Computed values

compound; case; method; remark; mean O-Ag ICOHP (added O bonded to 3 Ag, in an fcc hollow) [eV]; mean O-Ag bond order ICOBI (added O bonded to 3 Ag, in an fcc hollow)
Ag(111) surface carrying 3.5 adsorbed oxygen atoms per nm², with no termination before adsorption; periodic surface cell, 0.86 nm² in area; r²SCAN+rVV10; from a provisional projection; -2.01; 0.30